{"compound": "RuSi4P4", "space_group": "P1", "method": "r2SCAN", "bulk elastic modulus [GPa]": 128}
{"compound": "rhombohedral Zn4TeSe3", "space_group": "#160", "method": "r²SCAN with spin-orbit coupling", "Rashba contribution to the spin texture at the conduction band edge (r2SCAN) [%]": 100, "r²SCAN single-axis weight of the spin polarisation at the bottom of the conduction band [%]": 50, "overall uniaxial spin fraction at the conduction band minimum in r²SCAN [%]": 50, "ΔE_valley (VBM, r2SCAN) [meV]": 0.000}
{"compound": "(001) orthorhombic IrNiTm surface", "space_group": "#74", "system": "slab: large", "method": "RPBE", "nitrogen adsorption energy calculated with the RPBE functional [eV]": -0.68, "oxygen adsorption energy calculated with the RPBE functional [eV]": -1.24, "RPBE adsorption energy difference E_ads(N) − E_ads(O) [eV]": 0.56}
{"compound": "(100) monoclinic NbTlOI4 surface", "space_group": "#5", "method": "band alignment in G0W0 (on r²SCAN's bands)", "G0W0 ionization potential of the most stable surface [eV]": 6.83, "E_vac − E_CBM (G_0W_0) [eV]": 5.49}
{"compound": "orthorhombic ZnIrHf", "space_group": "#62", "method": "r2SCAN", "net magnetization [μB/atom]": 0.00}
{"compound": "monoclinic FePb15S48", "space_group": "#8", "method": "r²SCAN+rVV10", "remark": "the magnetic order is undecided", "net magnetization [μB/atom]": 0.06}
{"compound": "(10-14) rhombohedral TaZrC2 surface", "space_group": "#166", "method": "LDA", "work function Φ [eV]": 3.82}
{"compound": "trigonal YSiTe3", "space_group": "#162", "method": "r²SCAN+rVV10", "formation energy from the elements [eV per atom]": -0.90}
{"compound": "cubic Be32Se31I", "space_group": "#215", "method": "r2SCAN", "cell volume per atom [Å^3/atom]": 17.4}
{"compound": "(102) tetragonal TcTa3 surface", "space_group": "#123", "method": "r2SCAN", "surface formation energy [J/m^2]": 2.88}
{"compound": "cubic In15TaAs16", "space_group": "#217", "method": "r²SCAN+rVV10", "bulk elastic modulus [GPa]": 61}
{"compound": "CdIn4P4Se", "space_group": "R3m", "method": "r2SCAN", "cell volume per atom [Å^3/atom]": 26.3}
{"compound": "(10-13) wurtzite InSb surface", "space_group": "#186", "method": "r²SCAN+rVV10", "surface formation energy [J/m^2]": 0.58}
{"compound": "(210) cubic La32N31Se surface", "space_group": "#221", "method": "r2SCAN", "surface formation energy [J/m^2]": 0.80}
{"compound": "TlBi7Ge6O24", "space_group": "R3", "method": "r²SCANh", "net magnetization [μB/atom]": 0.00}
{"compound": "rhombohedral Sr6CaSnB6O18", "space_group": "#148", "method": "r2SCAN", "cell volume per atom [Å^3/atom]": 12.6}